First-principles data

With r2SCAN+U, we obtain for CaCrO(AsO4) (space group C2/c, No. 15) a mean on site force constant (Ca) of 120 N/m, a mean on site force constant (Cr) of 354 N/m, a mean on site force constant (As) of 774 N/m and a mean on site force constant (O) of 258 N/m.
With r2SCAN meta-GGA, we obtain for CsHSeO4 (space group P21/c) a mean on site force constant (Cs) of 29 N/m, a mean on site force constant (H) of 197 N/m, a mean on site force constant (Se) of 956 N/m and a mean on site force constant (O) of 292 N/m.